Task: estimate the LDA (VWN) result for ordered WGe₀.₂Si₀.₈ in P4/mmm (remark: doubtful).
Answer: density of states N(E) averaged over approximately E_F ± 0.2 eV 0.913 states/eV per atom